Computed values

Cr8Ta3Zr (space group P-4m2, tetragonal) | r²SCAN-L | average volume per atom: 13.9 Å3/atom
Y2PtCd (space group Fm-3m) | mBEEF | average volume per atom: 23.2 Å3/atom
Ca2OTe (space group P4/nmm, tetragonal) | DFT-r2SCAN | average volume per atom: 23.1 Å3/atom
AlGaP2 (space group P3m1, trigonal), +1% axial strain in the [11-20] direction | DFT (LDA) | average volume per atom: 20.2 Å3/atom
NbO4Tl (space group Pnc2, orthorhombic) | DFT-r2SCAN | average volume per atom: 12.9 Å3/atom
Sc2AlN3 (space group P21/m) | DFT-PBEsol | average volume per atom: 10.3 Å3/atom
S2Se3Te2Zn7 (space group R3m, rhombohedral) | DFT-r2SCAN | average volume per atom: 23.4 Å3/atom
Al3IrRh2 (space group P4/mmm, tetragonal) | MS-PBEl | average volume per atom: 13.3 Å3/atom